Computed values

r²SCAN+rVV10 on rev-vdW-DF2 geometries gives an ordered monolayer of the thiol C18H38S (R-SH → RS* + ½ H2, R = octadecyl) on clean Ir(111) single-crystal surface (packing density 3.93 molecules/nm², 1 per supercell) (remark: not checked against measurements) a surface work function prior to functionalisation of 5.63 eV.
BEEF-vdW on rev-vdW-DF2 geometries predicts that an ordered monolayer of the thiol C12H23F3S (R-SH → RS* + ½ H2, R = 12,12,12-trifluorododecyl) on clean Cu(111) single-crystal surface (packing density 4.55 molecules/nm², 1 per supercell) (remark: not checked against measurements) has a surface work function prior to functionalisation of 4.98 eV.
optB88-vdW on rev-vdW-DF2 geometries gives an ordered monolayer of the alkyne C6H10 (R-C≡CH → RCC* + ½ H2, R = butyl) on clean Co(0001) single-crystal surface (packing density 4.76 molecules/nm², 1 per supercell) (remark: not checked against measurements; noisy by about 0.05 eV) a surface work function prior to functionalisation of 5.23 eV.
optB88-vdW on rev-vdW-DF2 geometries gives an ordered monolayer of the amine C18H39N (R-NH2 → RNH2*, R = octadecyl) on pristine (100) face of TiN (packing density 4.48 molecules/nm², 2 per supercell) (remark: not checked against measurements; noisy by about 0.05 eV) a surface work function prior to functionalisation of 3.19 eV.